First-principles data

1. Si(110) covered by 1 ML H (one per top Si atom), etch step (*Si)(*SiH)2Si(OH) + OH(g) → (*SiH)2Si(OH)2 + *Si• (OH• breaking the Si-Si back bond), 1.25 nm² surface cell: r2SCAN+rVV10 ZPE correction to the reaction energy (separated reactants → product) 0.13 eV
2. amorphous Si3N4 with NH2 and NH surface densities of 4.3 and 4.3 nm⁻², etch step (*N)2(*NH)Si(NH2) + HF(g) + NH3(g) → (*N)2SiF(NH2)···*NH2 + NH3(g) (HF adding across the Si-N back bond (to *NH), with NH3 as the proton's relay), Si site (starting bonds N 1.71, N 1.71, N 1.81, N 1.85 Å), cell area 1.16 nm²: r2SCAN+rVV10 (remark: its edge-sharing tetrahedra may be unusually reactive; one patch of a glass that a learned potential made; one site of one small amorphous model; other bonds change too; the surface is metastable, as it has a lower form) zero-point energy correction to the reaction energy from separated reactants to separated products 0.14 eV
3. H-covered Si0.5Ge0.5(100) surface (2×1, 1 H on each dimer atom), etch step (*Ge)(*GeH)(*Si)SiH + H2O2(g) → (*GeH)(*Si)SiH(OH) + *Ge(OH) (H2O2 breaking the Si-Ge back bond), Si site with initial bond lengths Si–H 1.49 Å, Si–Si 2.36 Å, Si–Ge 2.40 and 2.45 Å, cleavage of the 2.40 Å bond, 1.22 nm² surface cell: r2SCAN+rVV10 (remark: one random arrangement of the alloy) zero-point energy correction to the reaction energy relative to the separated reactants 0.07 eV